Computed values

[r2SCAN] amorphous InGaZnO4 of low density (5.24 g/cm³), O atom (bonded to 2 In and 2 Zn; 3.92 Å from the defect) at interstitial H (charge +1; as a hydroxyl; nearest metals In at 2.4 Å, In at 2.6 Å, Ga at 2.9 Å, Ga at 3.0 Å and Zn at 3.2 Å) (remark: not checked against measurements; a learned potential made the glass; without the cell's charged background, about 0.2 eV higher per unit of positive charge; with the core hole its sign may differ): O 1s binding energy shift without final-state effects, relative to the O average in the defect-free film = -0.02 eV, change in the atom's initial-state O 1s binding energy on introducing the defect = 0.22 eV